HSE06 predicts that chalcopyrite AlCuSe₂ has a lattice constant a of 5.637 Å and a lattice constant c of 11.04 Å. Experimentally, it has a = 5.617, c = 10.92 Å (chalcopyrite, 298 K).
r²SCAN+D3(BJ) predicts that the (101̄0) rhombohedral ZnPt₂Rh surface (R3̄m) (7.9 Å thick layer) (remark: doubtful: it includes the strain energy of another functional's geometry) has a surface energy of 2.35 J/m².
r2SCAN predicts that the (110) tetragonal Ir₅Sc₄Y surface (P4/mmm) (9.1 Å thick layer) has a mean distance to the nearest neighbour of 2.742 Å, a distance between the film's outermost nuclei of 7.504 Å and a shortest distance between two atoms of 2.663 Å.
HSE06 gives neutral hydrogen in an interstitial position (Hᵢ) in monoclinic Zn₂Cd₃S₂Te₃ (Cm) (30-atom supercell, elemental reference states) (remark: doubtful: it includes the strain energy of another functional's geometry) a defect formation energy of 1.37 eV.
r2SCAN predicts that layered perovskite Sr2RuO4 (I4/mmm) has a density of states within about 0.4 eV of the Fermi level of 0.459 states/eV per atom.
r2SCAN predicts that a neutral O vacancy (5-fold site) in MgSnO2 (Aem2) (32-atom cell, from the pure elements) (remark: doubtful: it includes the strain energy of another functional's geometry) has a defect formation energy of 5.84 eV.
HSE06 gives a neutral Nb vacancy in NbPt3 (I4/mmm) (36-atom cell, Pt-rich) (remark: doubtful: it includes the strain energy of another functional's geometry) a defect formation energy of 0.82 eV.
PBEsol gives a (110) film of La8Zn (about 8 Å thick ({100} on the underlying cubic axes), with Sm for the outermost La) a work function of 2.83 eV.
HSE06 gives the (110) tetragonal GaZn₂Ag surface (P4/mmm) (9.6 Å thick layer) (remark: doubtful) a density of states within about 0.2 eV of the Fermi level of 0.188 states/eV per atom.
PBEsol predicts that monoclinic Cd₃Zn₂MgS₂Se₄ (Cm) has a hole mass (harmonic mean over directions) of 0.287 m_e and an energy of mixing from MgZn5S2Se4 and MgCd5S2Se4 in the Cm structure of 1.346 meV/atom.
r²SCAN+rVV10 predicts that the (100) orthorhombic Bi₂CdBa₂ surface (Cmc2₁) (10.0 Å thick layer) has a surface energy of 0.74 J/m².
SCAN gives germanium at the boron position (Ge_B) in cubic AlB₃N₄ (P4̄3m) (1/12 substitution) (remark: doubtful: it includes the strain energy of another functional's geometry) a substitution energy of 5.54 eV.